Computed values

Within rev-vdW-DF2 on r2SCAN+rVV10 geometries, one Cl2 molecule on a freestanding h-BN monolayer with one hydrogen-passivated nanopore (a six-atom hexagon removed, 6 rim atoms, one H per rim atom) (remark: r2SCAN+rVV10 missed its lab check on the few such cases measured; the molecule can also react with the sheet) is found to have an energy of physisorption (negative if energetically favourable) of -0.310 eV.
AlMe3 adsorbed on AlN(0001), with NH2 on three in four of the top Al atoms and NH3 on the rest (coverage 1.00 per nm², intact) was studied in RPBE-D3//r2SCAN+rVV10 (remark: not checked against measurements; the slab has an unscreened polarization field), where its E(adsorbate/surface) − E(surface) − ½E(Al2Me6) equals -0.61 eV.